Computed values

HSE06 hybrid DFT run on CrGa2MgRh4 (P4/mmm) finished: V/N = 13.7 Å³/atom